formula & symmetry & case & theory & average surface energy [J/m^2] & average of the principal surface stresses (mean of both faces, tension positive) [N/m] \\
\hline
(110) pyrite-type P2Si surface & - & half a plane of P termination above P and, on the other side, half a plane of P termination above Si2P2 & DFT-r2SCAN & 0.99 & 1.5 \\
(11-1) ordered CuGaTe1.5Se0.5 surface & C2 & GaTe termination above CuTe and, on the other side, CuGaTeSe termination above CuTe & r2SCAN+rVV10 & 0.50 & 0.5 \\
Ni4Ge3Si & P21/m & (100) surface, ending in 2 Ge over Ni and, on the other side, ending in GeSi over 4 Ni & DFT-r2SCAN & 2.05 & 2.2 \\
(101) ordered Ag2Te0.5Se2.5 surface & I4/m & Se termination above Ag and Se and, on the other side, Ag termination above Se, Ag and Se & DFT-r2SCAN & 0.41 & 0.2 \\